With DFT (PBEsol), we obtain for Pb-doped anatase TiO2 with 2 Pb substituting for Ti and 2 oxygen vacancies per 8 formula units (lowest arrangement found, stress-free, space group P-1) (remark: not checked against measurements; the anatase cell is probably only metastable) a mean bond distance around Ti of 1.876 Å, a length of the shortest bond to any titanium atom of 1.758 Å, a CN_eff(Ti) of 4.6, a maximum Ti displacement from the ideal position of 0.47 Å, a mean bond distance around Pb of 2.444 Å and a length of the shortest bond to any lead atom of 2.298 Å.
Calculations on rutile TiO2–ZrO2 with (110) superlattice ordering (2 and 2 cation planes in turn, stress-free, space group P-1) with r2SCAN+rVV10 (remark: not checked against measurements) yield a mean bond distance around Ti of 1.939 Å, a length of the shortest bond to any titanium atom of 1.798 Å, a CN_eff(Ti) of 4.9, a maximum Ti displacement from the ideal position of 0.27 Å, a mean bond distance around Zr of 2.076 Å and a length of the shortest bond to any zirconium atom of 2.055 Å.
With r2SCAN+rVV10, we obtain for TiO2 in the rutile structure ((001) film strained 50% of the way to the lattice of WO2, space group I-4) (remark: not checked against measurements) a mean bond distance around Ti of 1.952 Å, a length of the shortest bond to any titanium atom of 1.865 Å, a CN_eff(Ti) of 5.5, a maximum Ti displacement from the ideal position of 0.16 Å and a maximum O displacement from the ideal position of 0.02 Å.
Calculations on α-PbO2-type TiO2 with 2 Ga for Ti and 1 O vacancy in 16 formula units (lowest arrangement found, stress-free, space group P1) with r2SCAN+rVV10 (remark: not checked against measurements; the α-PbO2-type cell's phonons weren't tested) yield a mean bond distance around Ti of 1.937 Å, a CN_eff(Ti) of 5.5, a mean bond distance around Ga of 1.919 Å and a CN_eff(Ga) of 4.8.
With r2SCAN+rVV10, we obtain for Dy-doped anatase TiO2 with 2 Dy substituting for Ti and 1 oxygen vacancy per 8 formula units (lowest arrangement found, stress-free, space group P1) (remark: not checked against measurements; the anatase cell is probably only metastable; the anatase cell is partly reconstructed) a mean bond distance around Ti of 1.900 Å, a CN_eff(Ti) of 4.9, a mean bond distance around Dy of 2.263 Å and a CN_eff(Dy) of 6.4.
With r2SCAN+rVV10, we obtain for (La, Ta) co-doped anatase TiO2 (1 La_Ti + 1 Ta_Ti in 16 f.u.) (lowest arrangement found, stress-free, space group C2) (remark: not checked against measurements) a mean bond distance around Ti of 1.933 Å, a length of the shortest bond to any titanium atom of 1.713 Å, a CN_eff(Ti) of 5.6, a maximum Ti displacement from the ideal position of 0.30 Å, a mean bond distance around Ta of 1.981 Å and a length of the shortest bond to any tantalum atom of 1.950 Å.
Calculations on the α-PbO2 phase of TiO2 with 1 V substituting for Ti and 1 N for O per 8-formula-unit cell (lowest arrangement found, stress-free, space group P1) with r2SCAN+rVV10 (remark: not checked against measurements; the α-PbO2-type cell's phonons weren't tested) yield a mean bond distance around Ti of 1.941 Å, a CN_eff(Ti) of 5.5, a mean bond distance around V of 1.823 Å and a CN_eff(V) of 4.4.
Calculations on α-PbO2-type TiO2 with 4 Al for Ti and 2 O vacancies in 16 formula units (lowest arrangement found, stress-free, space group P-1) with r2SCAN+rVV10 (remark: not checked against measurements; the α-PbO2-type cell's phonons weren't tested) yield a mean bond distance around Ti of 1.921 Å, a CN_eff(Ti) of 5.1, a mean bond distance around Al of 1.801 Å and a CN_eff(Al) of 4.4.
Calculations on In-doped anatase TiO2 with 2 In substituting for Ti and 1 oxygen vacancy per 8 formula units (lowest arrangement found, stress-free, space group P1) with r2SCAN+rVV10 (remark: not checked against measurements; the anatase cell is probably only metastable; the anatase cell is partly reconstructed) yield a mean bond distance around Ti of 1.904 Å, a CN_eff(Ti) of 4.8, a mean bond distance around In of 2.154 Å and a CN_eff(In) of 6.
With r2SCAN+rVV10, we obtain for the α-PbO2 phase of TiO2 with 1 Sr substituting for Ti and 2 F for O per 16-formula-unit cell (lowest arrangement found, stress-free, space group C2) (remark: not checked against measurements; the α-PbO2-type cell is partly reconstructed; the α-PbO2-type cell's phonons weren't tested) a mean bond distance around Ti of 1.937 Å, a CN_eff(Ti) of 5.4, a mean bond distance around Sr of 2.308 Å and a CN_eff(Sr) of 6.
With r2SCAN+rVV10, we obtain for a perovskite (SrTiO3)_4 cell with Ga occupying 1 and Nb occupying 1 of the Ti positions (lowest arrangement found, stress-free, space group P4) (remark: not checked against measurements) a mean bond distance around Ti of 1.954 Å, a length of the shortest bond to any titanium atom of 1.888 Å, a CN_eff(Ti) of 5.9, a maximum Ti displacement from the ideal position of 0.06 Å and a maximum O displacement from the ideal position of 0.34 Å.
With r2SCAN+rVV10, we obtain for Si-alloyed anatase TiO2 with 1 Si on the Ti sublattice per 8 formula units ((101) film at +2% biaxial strain, space group Cm) (remark: not checked against measurements) a mean bond distance around Ti of 1.951 Å, a length of the shortest bond to any titanium atom of 1.898 Å, a CN_eff(Ti) of 5.9, a maximum Ti displacement from the ideal position of 0.11 Å, a mean bond distance around Si of 1.810 Å and a length of the shortest bond to any silicon atom of 1.775 Å.